Calculated properties

Compound; Space group; Functional; Theoretical energy band gap [eV]; expt.
Cd2(BF4)As; I-42d, #122; r2SCAN+rVV10; 2.36; -
Cu2SiS3; Imm2, #44; r2SCAN meta-GGA; 0.42; Cu2SiS3 (phase not stated): band gap = 2.56 eV